DFT results

r2SCAN+rVV10 gives Cu2GaAlS4 (I-4, no. 82) a formation energy from the elements of -0.84 eV per atom.